DFT results

We ran r2SCAN+SOC on Rb4GaBr7 [C2] and found that its valence spin splitting is 5 meV and its conduction spin splitting is 0.00 meV.
We ran r2SCAN+SOC on Cd<sub>2</sub>PAt [I-42d] and found that its valence spin splitting is 0.00 meV, its valence spin splitting coefficient α is 0.08 eV Å, its conduction spin splitting is 0.00 meV and its conduction spin splitting coefficient α is 0.06 eV Å.
When K3OCl [Pnma] is calculated with r2SCAN+SOC, the valence spin splitting is 0.00 meV, the valence spin splitting coefficient α is 0.00 eV Å, the conduction spin splitting is 0.00 meV and the conduction spin splitting coefficient α is 0.00 eV Å.
When LiHSO<sub>4</sub> [P2<sub>1</sub>/c] is calculated with r2SCAN+SOC, the valence spin splitting is 0.00 meV, the valence spin splitting coefficient α is 0.00 eV Å, the conduction spin splitting is 0.00 meV and the conduction spin splitting coefficient α is 0.00 eV Å.
When RbKH2Cl4 [I422] is calculated with r2SCAN+SOC, the valence spin splitting is 1 meV and the conduction spin splitting is 0.00 meV.
When CdAs<sub>2</sub> [I4<sub>1</sub>22] is calculated with r2SCAN+SOC, the valence spin splitting is 5 meV, the valence spin splitting coefficient α is 0.35 eV Å, the conduction spin splitting is 0.00 meV and the conduction spin splitting coefficient α is 0.11 eV Å.
When Tl<sub>2</sub>ThSe<sub>3</sub> [C2/m] is calculated with r2SCAN+SOC, the valence spin splitting is 0.00 meV, the valence spin splitting coefficient α is 0.00 eV Å, the conduction spin splitting is 0.00 meV and the conduction spin splitting coefficient α is 0.00 eV Å.
We ran r2SCAN+SOC on HfZr2Ni4Bi2Sb2 [I-42m] and found that its valence spin splitting is 44 meV, its valence spin splitting coefficient α is 0.59 eV Å, its conduction spin splitting is 0.00 meV and its conduction spin splitting coefficient α is 0.10 eV Å.
We ran r2SCAN+SOC on CoSi3P3 [P21] and found that its valence spin splitting is 16 meV and its conduction spin splitting is 9 meV.
We ran r2SCAN+SOC on ScIn<sub>2</sub>AlO<sub>6</sub> [R3] and found that its valence spin splitting is 2 meV and its conduction spin splitting is 0.00 meV.
We ran r2SCAN+SOC on Zr3N4 [Pnma] and found that its valence spin splitting is 0.00 meV, its valence spin splitting coefficient α is 0.00 eV Å, its conduction spin splitting is 0.00 meV and its conduction spin splitting coefficient α is 0.00 eV Å.
We ran r2SCAN+SOC on LaAsOSe2 [P4/nmm] and found that its valence spin splitting is 0.00 meV, its valence spin splitting coefficient α is 0.00 eV Å, its conduction spin splitting is 0.00 meV and its conduction spin splitting coefficient α is 0.00 eV Å.
We ran r2SCAN+SOC on Ga<sub>2</sub>Se<sub>3</sub> [P6<sub>1</sub>22] and found that its valence spin splitting is 0.00 meV and its conduction spin splitting is 0.00 meV.
We ran r2SCAN+SOC on Cs<sub>3</sub>RbF<sub>4</sub> [I4/mmm] and found that its valence spin splitting is 0.00 meV, its valence spin splitting coefficient α is 0.00 eV Å, its conduction spin splitting is 0.00 meV and its conduction spin splitting coefficient α is 0.00 eV Å.
We ran r2SCAN+SOC on ThWO<sub>4</sub>(TeO<sub>3</sub>) [P2<sub>1</sub>/c] and found that its valence spin splitting is 0.00 meV, its valence spin splitting coefficient α is 0.00 eV Å, its conduction spin splitting is 0.00 meV and its conduction spin splitting coefficient α is 0.00 eV Å.
We ran r2SCAN+SOC on CaTi(PO<sub>4</sub>)<sub>2</sub> [P-3m1] and found that its valence spin splitting is 0.00 meV, its valence spin splitting coefficient α is 0.00 eV Å, its conduction spin splitting is 0.00 meV and its conduction spin splitting coefficient α is 0.00 eV Å.